Within r²SCAN, orthorhombic SrMgInAl$_2$ in Imm2 is found to have a density of states N(E) averaged over approximately E$_F$ ± 0.4 eV of 0.267 states/eV per atom.

monoclinic AgInSn$_3$ in C2/m was studied in HSE (remark: doubtful: it includes the strain energy of another functional's geometry), where its formation enthalpy equals 0.12 eV/atom.

A neutral missing Zr atom in cubic Hf$_3$ZrC$_4$ in Pm-3m (32-atom simulation cell, with respect to the elemental phases) was studied in GGA-PBEsol (remark: doubtful: the cell's symmetry or starting geometry may have kept it from a lower structure), where its formation enthalpy equals 9.29 eV.

Within r2SCAN+D3(BJ), Fe substituting for Ga in β-GaSe in P63/mmc (1 in 16) is found to have a lattice constant a of 3.761 angstrom, a c-axis lattice parameter of 16.04 angstrom, an avg. dopant–NN distance (4 neighbors) of 2.429 angstrom and a volume change per atom of -0.111 %.

A (001) slab of orthorhombic Sc$_2$Te$_3$ (scandium sesquitelluride) in Fddd (film 18.2 angstroms in thickness) was studied in HSE, where its calculated minimum direct energy gap equals 1.038 eV.

Within HSE, a neutral Cu-on-Ni antisite defect in rhombohedral Ba$_2$NiCu in R3m (calculated in a cell of 28 atoms) is found to have a density of states N(E) averaged over approximately E$_F$ ± 0.4 eV of 0.640 states/eV per atom.

CuSn4 in Ccce was studied in HSE, where its formation enthalpy equals 0.09 eV/atom.

The (100) surface of RhAg2Zn5 in I4/mmm (5.9 Å film) was studied in DFT-LDA (remark: doubtful), where its density of states N(E) averaged over approximately E$_F$ ± 0.2 eV equals 0.335 states/eV per atom.